Computed values

monoclinic NaLiCdSnS₄ [Pc, monoclinic], element: H by the filling of voids (r2SCAN+rVV10) → hydrogen uptake in atoms per formula unit 1
TlIn3O3(OH)5F [Pmn21], element: H by the filling of voids (a learned potential's choice of filling) → hydrogen uptake in atoms per formula unit 1
Sn(SO4)2 [P21/c], element: H by the filling of voids (r2SCAN) → hydrogen uptake in atoms per formula unit 2